{"formula": "Y3PdIn2Al3", "sg": "P-62m, no. 189", "xc": "PBEsol", "minimum optical phonon frequency ω_min at the Γ point (imaginary modes negative) [1/cm]": 99.85}
{"formula": "ScZr4N5", "sg": "I4/m, no. 87", "xc": "PET-MAD-S 1.6 (machine-learned potential)", "minimum optical phonon frequency ω_min at the Γ point (imaginary modes negative) [1/cm]": 167.5}
{"formula": "Pt3Ni2Au", "sg": "P4/mmm, no. 123", "xc": "MACE-MPA-0 (machine-learned potential)", "minimum optical phonon frequency ω_min at the Γ point (imaginary modes negative) [1/cm]": 53.01}
{"formula": "Sc2AsS", "sg": "R-3m, no. 166", "xc": "SevenNet-0 (machine-learned potential)", "minimum optical phonon frequency ω_min at the Γ point (imaginary modes negative) [1/cm]": 97.75}
{"formula": "NiAu2", "sg": "C2/m", "xc": "PBEsol", "minimum optical phonon frequency ω_min at the Γ point (imaginary modes negative) [1/cm]": 68.89}
{"formula": "FeAu4", "sg": "I4/mmm", "xc": "EAM (force field)", "minimum optical phonon frequency ω_min at the Γ point (imaginary modes negative) [1/cm]": 52.98}
{"formula": "MgSc2B6", "sg": "P6/mmm, no. 191", "xc": "PBEsol", "minimum optical phonon frequency ω_min at the Γ point (imaginary modes negative) [1/cm]": 271.1}
{"formula": "Pt3Pd7", "sg": "C2/m", "xc": "PET-OMat-S (machine-learned potential)", "minimum optical phonon frequency ω_min at the Γ point (imaginary modes negative) [1/cm]": 65.04}